Within r²SCAN+rVV10, orthorhombic Sr5As4 (Cmce) is found to have a linear pressure coefficient of Eg of -36.7 meV/GPa, a computed dE_g/d ln V of 1.60 eV, a computed volume deformation potential of the minimum direct band gap of 0.75 eV and a bulk modulus −V(∂P/∂V) of 43.5 GPa. monoclinic AsO2 (P21/m) was studied in r²SCAN+rVV10, where its linear pressure coefficient of Eg equals 15.4 meV/GPa, its computed dE_g/d ln V equals -0.44 eV, its computed volume deformation potential of the minimum direct band gap equals -0.44 eV and its bulk modulus −V(∂P/∂V) equals 28.8 GPa. Within r2SCAN, SnNb3(PO4)6 (R3) is found to have a linear pressure coefficient of Eg of 19.2 meV/GPa, a computed dE_g/d ln V of -1.19 eV, a computed volume deformation potential of the minimum direct band gap of -1.09 eV and a bulk modulus −V(∂P/∂V) of 62.0 GPa. Within r²SCAN+rVV10, BaLaCuS3 (Cmcm) is found to have a linear pressure coefficient of Eg of -13.9 meV/GPa, a computed dE_g/d ln V of 0.73 eV, a computed volume deformation potential of the minimum direct band gap of -0.14 eV and a bulk modulus −V(∂P/∂V) of 52.8 GPa. triclinic AuV2O6 (P-1) was studied in r²SCAN+U, where its linear pressure coefficient of Eg equals 5.8 meV/GPa, its computed dE_g/d ln V equals -0.13 eV, its computed volume deformation potential of the minimum direct band gap equals 0.66 eV, its normalized volume derivative of the magnetic moment, (V/M)(dM/dV) equals 0.06 and its bulk modulus −V(∂P/∂V) equals 22.9 GPa. rhombohedral TlSmS2 (R-3m) was studied in r²SCAN+rVV10 (remark: 4f levels left out), where its linear pressure coefficient of Eg equals -103 meV/GPa, its computed dE_g/d ln V equals 5.21 eV, its computed volume deformation potential of the minimum direct band gap equals 4.81 eV and its bulk modulus −V(∂P/∂V) equals 50.5 GPa. orthorhombic CH5FO4PSc (P212121) was studied in r²SCAN+rVV10, where its linear pressure coefficient of Eg equals 38.7 meV/GPa, its computed dE_g/d ln V equals -0.89 eV, its computed volume deformation potential of the minimum direct band gap equals -0.89 eV and its bulk modulus −V(∂P/∂V) equals 23.1 GPa. Within r²SCAN+rVV10, NbIrSe4 (Pmn21) is found to have a linear pressure coefficient of Eg of -35.4 meV/GPa, a computed dE_g/d ln V of 1.25 eV, a computed volume deformation potential of the minimum direct band gap of 1.38 eV and a bulk modulus −V(∂P/∂V) of 35.2 GPa. monoclinic Mg3Al2N4 (C2/c) was studied in r2SCAN, where its linear pressure coefficient of Eg equals 49.4 meV/GPa, its computed dE_g/d ln V equals -6.53 eV, its computed volume deformation potential of the minimum direct band gap equals -6.53 eV and its bulk modulus −V(∂P/∂V) equals 132 GPa. KPrSiSe4 (P21) was studied in r²SCAN+rVV10 (remark: 4f levels left out), where its linear pressure coefficient of Eg equals -103 meV/GPa, its computed dE_g/d ln V equals 2.47 eV, its computed volume deformation potential of the minimum direct band gap equals 1.38 eV and its bulk modulus −V(∂P/∂V) equals 24.0 GPa. rhombohedral Bi6GeTe10 (R-3m) was studied in r²SCAN+rVV10, where its linear pressure coefficient of Eg equals -130 meV/GPa, its computed dE_g/d ln V equals 3.82 eV, its computed volume deformation potential of the minimum direct band gap equals 3.82 eV and its bulk modulus −V(∂P/∂V) equals 29.3 GPa. Within r²SCAN+U, orthorhombic Co2Mn3O8 (Pmn21) is found to have a linear pressure coefficient of Eg of 6.3 meV/GPa, a computed dE_g/d ln V of -1.01 eV, a computed volume deformation potential of the minimum direct band gap of -1.07 eV, a normalized volume derivative of the magnetic moment, (V/M)(dM/dV) of 0.35 and a bulk modulus −V(∂P/∂V) of 161 GPa.